Simulation summary

[PET-OMAD-S (machine-learned potential)] SrCa₂AgN (space group P4/mmm): lowest q = 0 optical phonon frequency ν_opt (minus sign if imaginary) = 61.68 cm-1
[DFT-HSE06] Th4N4I3Br (space group I4mm): theoretical minimum direct band gap = 3.933 eV
[DFT (LDA)] HfRuCoAl (space group F4̄3m): average volume per atom = 13.7 Å³/atom
[DFT (LDA)] Ti₇MnGe₄ (space group C2/m): average DOS within approximately ±0.4 eV of the Fermi level = 0.726 states/eV per atom
[DFT-r2SCAN] Ag2Cu2Al5In3 (space group Fmm2): average DOS within approximately ±0.4 eV of the Fermi level = 0.286 states/eV per atom, maximum phonon frequency at Γ (simulation cell) = 277.1 cm-1, excess enthalpy over a mechanical mixture of P4/mmm AgCuIn₄ and P4/mmm AgCuAl₄ = 57.50 meV atom⁻¹
[r2SCAN+rVV10] Hf₂SnPtSe₈ (space group P3m1): hole eff. mass (directional harmonic avg.) = 1.089 m0
[DFT-HSE06] MgRhNiIn (space group F4̄3m): average DOS within approximately ±0.2 eV of the Fermi level = 0.403 states/eV per atom, average band velocity magnitude at E_F = 5.721 10⁵ m/s
[DFT-r2SCAN] ordered ZnS₀.₅Se₀.₅ (space group P3m1), under uniaxial strain of +2.25% in the [0001] direction, other dimensions fixed: E_strain = 4.248 meV atom⁻¹, σ_uniaxial (tensile > 0) = 3.008 GPa
[MACE-MPA-0 (machine-learned potential)] CoIn₄ (space group I4/mmm): θ_D from elastic constants = 174.1 K
[vdW-DF3-opt1] CsMg4Sb3 (space group P4/mmm): hole eff. mass (directional harmonic avg.) = 0.416 m0
[DFT-HSE06] Ta₂HfB₆ (space group P6/mmm), lattice parameters set to Ta₂NbB₆ values: average DOS within approximately ±0.2 eV of the Fermi level = 0.215 states/eV per atom
[PET-MAD-S 1.6 (machine-learned potential)] SnSi4Ge5 (space group R3m): elastic tensor component C44 = 36.12 GPa, Poisson's ratio (Voigt–Reuss–Hill average) = 0.260, estimated Vickers hardness (empirical correlation) = 6.197 GPa, longitudinal sound speed in the polycrystalline material = 5.401 km/s, polycrystalline transverse sound velocity = 3.077 km/s, θ_D from elastic constants = 359.3 K